DFT results

r2SCAN run on orthorhombic PbLuCuS₃ (Cmcm) finished: clamped-ion dielectric permittivity ε(∞) = 9.03
r2SCAN run on orthorhombic Er₃GaS₆ (Cmc2₁) finished: clamped-ion dielectric permittivity ε(∞) = 6.02, min. optical phonon freq. (Γ point) = 69 cm-1, maximum zone-center phonon frequency with LO-TO splitting = 387 cm-1
r2SCAN run on Ruddlesden–Popper LiLaTiO₄ finished: clamped-ion dielectric permittivity ε(∞) = 4.58, minimum optical vibrational frequency = 76 cm-1, maximum zone-center phonon frequency with LO-TO splitting = 885 cm-1, frequency of Li vibrating in phase with its periodic images = 391 cm-1
r2SCAN run on tetragonal MgSnP₂ (I4̄2d) finished: clamped-ion dielectric permittivity ε(∞) = 8.13, min. optical phonon freq. (Γ point) = 91 cm-1, maximum zone-center phonon frequency with LO-TO splitting = 388 cm-1
r2SCAN run on Li3Bi3Se2S4 (C2/m) finished: clamped-ion dielectric permittivity ε(∞) = 12.48
r2SCAN run on BaGa12O19 (P63mc) finished: clamped-ion dielectric permittivity ε(∞) = 3.94, min. optical phonon freq. (Γ point) = 45 cm-1, maximum zone-center phonon frequency with LO-TO splitting = 753 cm-1, average frequency ω_avg of the polar lattice vibrations = 212 cm-1
r2SCAN run on cubic Na₄Si₃B₃O₁₂Cl (P4̄3n) finished: clamped-ion dielectric permittivity ε(∞) = 2.36
r2SCAN run on monoclinic Pb₂SnF₆ (P2/c) finished: clamped-ion dielectric permittivity ε(∞) = 3.44
r2SCAN run on rhombohedral Na₃SbSeS₃ (R3m) finished: clamped-ion dielectric permittivity ε(∞) = 4.55, minimum optical vibrational frequency = 52 cm-1, maximum zone-center phonon frequency with LO-TO splitting = 400 cm-1, frequency of Na vibrating in phase with its periodic images = 127 cm-1
r2SCAN run on orthorhombic KLi₅Se₃ (Imm2) finished: clamped-ion dielectric permittivity ε(∞) = 3.94
PBE run on tetragonal ZrGeO₄ (P4̄2₁m) finished: clamped-ion dielectric permittivity ε(∞) = 5.02, min. optical phonon freq. (Γ point) = 82 cm-1, maximum zone-center phonon frequency with LO-TO splitting = 768 cm-1
r2SCAN run on trigonal CaAs₂O₆ (P3̄1m) finished: clamped-ion dielectric permittivity ε(∞) = 3.35, minimum optical vibrational frequency = 193 cm-1, maximum zone-center phonon frequency with LO-TO splitting = 786 cm-1, Reststrahlen band width (Re ε < 0) within 770–1250 cm⁻¹ = 0 cm-1